Crystal & Symmetry & Case & Method & Result \\
\hline
Zn2SeTe & P3m1 & +2% uniaxial strain along [0001] & DFT (LDA) & volume 24.8 Å³/atom \\
Gd2Mo4Si5 & Ibam & - & PBE+U & lattice constant a 8.052 Å; lattice constant b 17.10 Å; lattice constant c 5.292 Å \\